{"compound": "(Lu, Nb):ZrO2, antipolar orthorhombic Pbca, Lu/(all cations) = 12.5%, Nb/(all cations) = 12.5%", "system": "zero pressure, one Zr24Lu4Nb4O64 SQS", "method": "r2SCAN+rVV10", "effective CN of O": 3.4, "average first-shell bond length of O [Å]": 2.136}
{"compound": "polar o-Hf0.5Zr0.5O2 with 6.25% of the cations replaced by Ti", "system": "(111) film, εxx = εyy = -2%, single SQS cell (Hf15Zr15Ti2O64)", "method": "r2SCAN+rVV10", "effective CN of O": 3.4, "average first-shell bond length of O [Å]": 2.113}
{"compound": "t-phase Hf0.5Zr0.5O2 (P42/nmc) with 6.25% Yb (cation-site basis) and 1.56% compensating O vacancies (O-site basis)", "system": "zero pressure, one Hf15Zr15Yb2O63 SQS", "method": "r2SCAN+rVV10", "effective CN of O": 3.4, "average first-shell bond length of O [Å]": 2.157}
{"compound": "tetragonal (P42/nmc) HfO2 co-doped with Y on 12.5% and Ce on 6.25% of the cation sites, with compensating vacancies on 3.12% of the O sites", "system": "zero pressure, one Hf26Y4Ce2O62 SQS", "method": "r2SCAN+rVV10", "remark": "the tetragonal cell is distorted, and is tetragonal only on average", "effective CN of O": 3.4, "average first-shell bond length of O [Å]": 2.159}
{"compound": "antipolar Pbca ZrO2 co-doped with 6.25% Al and 6.25% Ga on the cation sublattice and charge-compensated by 3.12% vacancies on the O sublattice", "system": "zero pressure, one Zr28Al2Ga2O62 SQS", "method": "r2SCAN+rVV10", "effective CN of O": 3.3, "average first-shell bond length of O [Å]": 2.111}
{"compound": "Ca-doped polar orthorhombic Hf0.5Zr0.5O2 (Pca2₁) with Ca on 3.12% of cation sites and charge-compensating vacancies on 1.56% of O sites", "system": "in-plane lattice fixed to the polar phase's (111) plane at +3% biaxial strain, most stable orientation of this phase, one Zr16Hf15CaO63 special quasirandom structure", "method": "r2SCAN+rVV10", "effective CN of O": 3.3, "average first-shell bond length of O [Å]": 2.149}
{"compound": "monoclinic (P21/c) Hf0.5Zr0.5O2 with Ga on 6.25% of the cation sites and compensating vacancies on 1.56% of the O sites", "system": "clamped to the polar phase's (001) plane at -3% biaxial strain, in its own lowest orientation, one quasi-random Hf15Zr15Ga2O63 cell", "method": "r2SCAN+rVV10", "effective CN of O": 3.3, "average first-shell bond length of O [Å]": 2.095}
{"compound": "yttrium- and gadolinium-doped HfO2 in the nonpolar Pbcn o-phase (3.12% and 3.12% of cation sites, respectively) with a compensating oxygen deficiency of 1.56% of the O sites", "system": "zero pressure, one Hf30YGdO63 SQS", "method": "r2SCAN+rVV10", "effective CN of O": 2.9, "average first-shell bond length of O [Å]": 2.084}
{"compound": "Y- and Nb-codoped o-ZrO2 (Pca2₁), Y at 6.25% and Nb at 6.25% of the cation sublattice", "system": "in-plane lattice fixed to the polar phase's (001) plane at -2% biaxial strain, most stable orientation of this phase, one Zr28Y2Nb2O64 special quasirandom structure", "method": "r2SCAN+rVV10", "effective CN of O": 3.3, "average first-shell bond length of O [Å]": 2.139}
{"compound": "rock-salt ZnO co-doped with 16.7 at.% Na and 16.7 at.% Al (cation basis)", "system": "zero pressure, one Zn32Na8Al8O48 SQS", "method": "r2SCAN+rVV10", "effective CN of O": 5.3, "average first-shell bond length of O [Å]": 2.081}
{"compound": "antipolar orthorhombic (Pbca) ZrO2 with Gd on 6.25% of the cation sites, Ti on 3.12% of the cation sites and compensating vacancies on 1.56% of the O sites", "system": "stress-free, one quasi-random Zr29Gd2TiO63 cell", "method": "r2SCAN+rVV10", "effective CN of O": 3.3, "average first-shell bond length of O [Å]": 2.140}
{"compound": "Pca2_1 ZrO2:(La,Ti) with 6.25% La and 3.12% Ti on the cation sublattice and 1.56% charge-compensating V_O on the O sublattice", "system": "zero pressure, one Zr29La2TiO63 SQS", "method": "r2SCAN+rVV10", "effective CN of O": 3.3, "average first-shell bond length of O [Å]": 2.142}
{"compound": "tetragonal Hf0.5Zr0.5O2:Ti (P42/nmc, Ti at 12.5% of cations)", "system": "in-plane lattice fixed to the polar phase's (001) plane at 0% biaxial strain, most stable orientation of this phase, one Hf14Zr14Ti4O64 special quasirandom structure", "method": "r2SCAN+rVV10", "remark": "the tetragonal cell is distorted, and is tetragonal only on average", "effective CN of O": 3.1, "average first-shell bond length of O [Å]": 2.092}
{"compound": "(La, Nb):ZrO2, antipolar orthorhombic Pbca, La/(all cations) = 12.5%, Nb/(all cations) = 12.5%", "system": "zero pressure, one Zr24La4Nb4O64 SQS", "method": "r2SCAN+rVV10", "effective CN of O": 3.2, "average first-shell bond length of O [Å]": 2.145}
{"compound": "nitrogen-doped t-Hf0.5Zr0.5O2 (P42/nmc), anion-site dopant fraction 9.38%, compensating oxygen-vacancy fraction 4.69% of O sites", "system": "zero pressure, one Hf16Zr16O55N6 SQS", "method": "r2SCAN+rVV10", "effective CN of O": 3.5, "average first-shell bond length of O [Å]": 2.154}
{"compound": "P21/c-phase Hf0.5Zr0.5O2 with 6.25% of the cation sites taken by Ta and 3.12% of the anion sites taken by N", "system": "zero pressure, one Hf15Zr15Ta2O62N2 SQS", "method": "r2SCAN+rVV10", "effective CN of O": 3.4, "average first-shell bond length of O [Å]": 2.130, "effective CN of N": 3.7, "average first-shell bond length of N [Å]": 2.122}
{"compound": "antipolar orthorhombic (Pbca) Hf0.5Zr0.5O2 with La on 12.5% of the cation sites and compensating vacancies on 3.12% of the O sites", "system": "stress-free, one quasi-random Hf14Zr14La4O62 cell", "method": "r2SCAN+rVV10", "effective CN of O": 3.2, "average first-shell bond length of O [Å]": 2.147}
{"compound": "scandium-doped Hf0.5Zr0.5O2, monoclinic P21/c polymorph, 6.25% cation-site substitution, 1.56% of O sites vacant as compensation", "system": "in-plane lattice fixed to the polar phase's (001) plane at +3% biaxial strain, most stable orientation of this phase, one Hf15Zr15Sc2O63 special quasirandom structure", "method": "r2SCAN+rVV10", "effective CN of O": 3.4, "average first-shell bond length of O [Å]": 2.138}
{"compound": "layered hexagonal (held flat) GaN with Mg on 8.33% of the cation sites and O on 8.33% of the anion sites", "system": "stress-free, one quasi-random Ga44Mg4N44O4 cell", "method": "r2SCAN+rVV10", "effective CN of O": 3.3, "average first-shell bond length of O [Å]": 1.949}
{"compound": "monoclinic (P21/c) Hf0.5Zr0.5O2 with V on 6.25% of the cation sites and N on 3.12% of the anion sites", "system": "stress-free, one quasi-random Hf15Zr15V2O62N2 cell", "method": "r2SCAN+rVV10", "effective CN of O": 3.4, "average first-shell bond length of O [Å]": 2.124, "effective CN of N": 1.0, "average first-shell bond length of N [Å]": 1.616}
{"compound": "Ga/Ta co-doped tetragonal ZrO2 (P42/nmc) with 3.12% Ga and 3.12% Ta on the cation sites", "system": "zero pressure, one Zr30GaTaO64 SQS", "method": "r2SCAN+rVV10", "effective CN of O": 3.2, "average first-shell bond length of O [Å]": 2.133}
{"compound": "tetragonal (P42/nmc) ZrO2 with Si on 6.25% of the cation sites and Ti on 6.25% of the cation sites", "system": "stress-free, one quasi-random Zr28Si2Ti2O64 cell", "method": "r2SCAN+rVV10", "remark": "the tetragonal cell is distorted, and is tetragonal only on average", "effective CN of O": 2.9, "average first-shell bond length of O [Å]": 2.064}
{"compound": "Gd-doped polar orthorhombic Hf0.5Zr0.5O2 (Pca2₁) with Gd on 18.8% of cation sites and charge-compensating vacancies on 4.69% of O sites", "system": "zero pressure, one Hf13Zr13Gd6O61 SQS", "method": "r2SCAN+rVV10", "remark": "the polar phase is strongly distorted; a more distorted form of the stress-free polar phase is lower", "effective CN of O": 3.3, "average first-shell bond length of O [Å]": 2.151}
{"compound": "Pca2_1 ZrO2:(Y,Sc) with 3.12% Y and 3.12% Sc on the cation sublattice and 1.56% charge-compensating V_O on the O sublattice", "system": "zero pressure, one Zr30YScO63 SQS", "method": "r2SCAN+rVV10", "effective CN of O": 3.4, "average first-shell bond length of O [Å]": 2.145}
{"compound": "polar orthorhombic (Pca21) Hf0.5Zr0.5O2 with Y on 6.25% of the cation sites and compensating vacancies on 1.56% of the O sites", "system": "clamped to the polar phase's (001) plane at -2% biaxial strain, in its own lowest orientation, one quasi-random Hf15Zr15Y2O63 cell", "method": "r2SCAN+rVV10", "effective CN of O": 3.4, "average first-shell bond length of O [Å]": 2.137}
{"compound": "tetragonal (P42/nmc) HfO2 with In on 3.12% of the cation sites and Nb on 3.12% of the cation sites", "system": "stress-free, one quasi-random Hf30InNbO64 cell", "method": "r2SCAN+rVV10", "effective CN of O": 3.2, "average first-shell bond length of O [Å]": 2.129}
{"compound": "tetragonal (P42/nmc) ZrO2 with Mg on 3.12% of the cation sites and Mo on 3.12% of the cation sites", "system": "stress-free, one quasi-random Zr30MgMoO64 cell", "method": "r2SCAN+rVV10", "effective CN of O": 3.2, "average first-shell bond length of O [Å]": 2.129}
{"compound": "Sc-doped, O-deficient Pca2_1 Hf0.5Zr0.5O2 with Sc on 6.25% of cation sites and O vacancies on 1.56% (charge-compensating) plus 3.12% (uncompensated) of the O sites", "system": "zero pressure, one Hf15Zr15Sc2O61 SQS", "method": "r2SCAN+rVV10", "effective CN of O": 3.4, "average first-shell bond length of O [Å]": 2.132}
{"compound": "t-phase Hf0.5Zr0.5O2 (P42/nmc) with 12.5% Gd (cation-site basis) and 3.12% compensating O vacancies (O-site basis)", "system": "zero pressure, one Hf14Zr14Gd4O62 SQS", "method": "r2SCAN+rVV10", "remark": "the tetragonal cell is distorted, and is tetragonal only on average; nearer to cubic than to tetragonal", "effective CN of O": 3.5, "average first-shell bond length of O [Å]": 2.168}
{"compound": "tetragonal Hf0.5Zr0.5O2:Ge (P42/nmc, Ge at 6.25% of cations)", "system": "in-plane lattice fixed to the polar phase's (001) plane at +1% biaxial strain, most stable orientation of this phase, one Hf15Zr15Ge2O64 special quasirandom structure", "method": "r2SCAN+rVV10", "remark": "the tetragonal cell is distorted, and is tetragonal only on average", "effective CN of O": 2.9, "average first-shell bond length of O [Å]": 2.094}
{"compound": "Co-doped polar orthorhombic Hf0.5Zr0.5O2 (Pca2₁) with Co on 9.38% of cation sites and charge-compensating vacancies on 4.69% of O sites", "system": "zero pressure, one Zr15Hf14Co3O61 SQS", "method": "r2SCAN+rVV10", "effective CN of O": 3.4, "average first-shell bond length of O [Å]": 2.125}
{"compound": "h-BN-like bulk AlN (layers kept flat) with 8.33% cation-site Ca and 8.33% anion-site O substitution", "system": "zero pressure, one Al44Ca4N44O4 SQS", "method": "r2SCAN+rVV10", "effective CN of O": 3.0, "average first-shell bond length of O [Å]": 1.899}